First-principles data

r²SCAN (on a learned potential's structures, which DFT didn't relax again where its forces were small, with any size correction from that potential's own relaxations) run on trigonal germanium nitride (space group P31c, no. 159), ion: Cu, by: interstitial, directions: 1 finished: migration barrier for interstitial Cu along the easiest path = 3.56 eV
r²SCAN+U (on a learned potential's structures, which DFT didn't relax again where its forces were small, with any size correction from that potential's own relaxations) run on K2O8V3 fresnoite, ion: Cu, by: interstitial, directions: 1 finished: migration barrier for interstitial Cu along the easiest path = 1.13 eV
r²SCAN (on a learned potential's structures, which DFT didn't relax again where its forces were small, with any size correction from that potential's own relaxations) run on holmium pyrogermanate pyrochlore, ion: Cu, by: interstitial, directions: 1 finished: migration barrier for interstitial Cu along the easiest path = 1.93 eV
r²SCAN (on a learned potential's structures, which DFT didn't relax again where its forces were small, with any size correction from that potential's own relaxations) run on monoclinic Ce2O6Zr (space group C2/c, no. 15), ion: Cu, by: interstitial, directions: 1 (remark: here with no correction for the supercell's size) finished: migration barrier for interstitial Cu along the easiest path = 1.58 eV